Computed values

HfZrAg₈ (C2/m, no. 12) was studied in r2SCAN, where its elastic Debye temperature θD equals 219.4 K. Within r2SCAN, Mg₂RuH₆ (Fm3̄m, no. 225) (pressure: 3 GPa) is found to have a volume per atom of 7.7 Å³ per atom. Ti₂Sn₂S₇Se (P3m1, no. 156) was studied in r2SCAN+D3(BJ) (remark: doubtful: the gap is so narrow that the bands may be inverted), where its reciprocal of the direction-averaged inverse hole effective mass equals 0.480 m₀. Gd2S3-type Y2O3 (Pnma) (-2% uniaxial strain along [010]) was studied in PBEsol, where its calculated Eg (direct) equals 2.623 eV. In experiments on unstrained Y2O3 (Ia-3), the band gap is 5.6 eV (approximate).